Q: What does r²SCAN+rVV10 give for SiH₄ on an unpassivated Si(100) wafer surface, p(2×2) with buckled dimers (coverage 0.85 × 10¹⁴ cm⁻², molecular state) (remark: at best metastable, as a reacted form is lower in r2SCAN+rVV10)?
A: The minimum H-Si distance between adsorbate H and surface Si is 1.81 angstrom and the largest change in Si–H bond distance upon adsorption is 0.082 angstrom.

Task: estimate the rev-vdW-DF2 result for adsorbed atomic H on Si-terminated TaSi₂(10-12).
Answer: nearest surface Si distance from adsorbate H 1.64 angstrom and nearest surface Ta distance from adsorbate H 2.03 angstrom

Q: What does r²SCAN+rVV10 give for EtOH adsorbed on bare β-Si3N4(0001) (coverage 0.67 × 10¹⁴ cm⁻², molecular state) (remark: the surface is metastable, as it has a lower form; at best metastable, as a reacted form is lower in r2SCAN+rVV10)?
A: The minimum H-Si distance between adsorbate H and surface Si is 1.94 angstrom and the largest change in C–H bond distance upon adsorption is 0.038 angstrom.

Task: estimate the rev-vdW-DF2 result for H/CoSi₂(111) (adatom, Si-terminated surface, preadsorbed CO at 3.6 nm⁻²) (A = 1.12 nm²).
Answer: nearest surface Si distance from adsorbate H 1.50 angstrom

Task: estimate the rev-vdW-DF2 result for H(ads) on NiSi(111) with mixed Ni–Si termination and 2.6 Si(ads) per nm² already present (A = 1.16 nm²).
Answer: nearest surface Si distance from adsorbate H 1.50 angstrom